When Li2LaScHg2Sb4 (P-3m1) (temperature: 300, bands: hse06, doping: 20) is calculated with Boltzmann transport with scattering in proportion to the density of states (r2SCAN's bands fitted to HSE06's, with spin-orbit coupling), the Seebeck coefficient at 300 K and an electron concentration of 10²⁰ cm⁻³ with a scattering rate proportional to the density of states is -53 μV K⁻¹ and the thermopower at p = 10²⁰ cm⁻³ and T = 300 K with a scattering rate proportional to the density of states is 17 μV K⁻¹.